DFT results

According to LAK, Al3PAs2 (P63mc) (-2% uniaxial strain along [1-100]) has a theoretical band gap of 2.02 eV.